Computed values

We ran DFT-PBEsol on Mn4Co3Pd (space group P4/mmm) and found that its K0 is 198 GPa. We ran MACE-MPA-0 (machine-learned potential) on Eu2Pd2Ag (space group C2/c) and found that its K0 is 53 GPa. We ran DFT-PBEsol on Ag3 Au8 (space group C2/m, #12) and found that its K0 is 159 GPa. We ran DFT-HSE06 on Pb3 S1 Se3 Zn1 (space group Cm, #8) (on the lattice of Pb3CdSSe3) and found that its K0 is 17 GPa.